First-principles data

Task: estimate the r²SCAN result for interstitial Co in wurtzite BeO (space group P63mc) (remark: a lower state may be missing).
Answer: local magnetic moment on the Co atom in charge state +1, within its PAW sphere 1.81 μ_B, local magnetic moment on the Co atom in charge state 0, within its PAW sphere 0.93 μ_B and local magnetic moment on the Co atom in charge state -2, within its PAW sphere 0.41 μ_B

Task: estimate the r²SCAN result for Co on Ga's site in zinc-blende GaP (space group F-43m).
Answer: local magnetic moment on the Co atom in charge state -2, within its PAW sphere 1.65 μ_B

Q: What does r²SCAN give for the cobalt interstitial (Co_i) in 4H-SiC (remark: a lower state may be missing)?
A: The local magnetic moment on the Co atom in charge state +1, within its PAW sphere is 1.59 μ_B and the local magnetic moment on the Co atom in charge state 0, within its PAW sphere is 0.72 μ_B.

Task: estimate the r²SCAN result for the cobalt interstitial (Co_i) in monoclinic Al3YN4 (space group Cm) (ordered alloy) (remark: a lower state may be missing).
Answer: local magnetic moment on the Co atom in charge state +1, within its PAW sphere 1.81 μ_B and local magnetic moment on the Co atom in charge state 0, within its PAW sphere 1.02 μ_B

Q: What does r²SCAN give for interstitial Co in BN (space group F-43m) (remark: a lower state may be missing)?
A: The local magnetic moment on the Co atom in charge state +1, within its PAW sphere is 1.56 μ_B and the local magnetic moment on the Co atom in charge state 0, within its PAW sphere is 0.95 μ_B.